* WH adsorbed on W(110): rev-vdW-DF2 nearest-neighbour distance from adsorbate W to surface W 2.46 angstrom, nearest-neighbour H_ads–W_surf distance 1.86 angstrom, length of the W–H bond in the adsorbed state 1.90 angstrom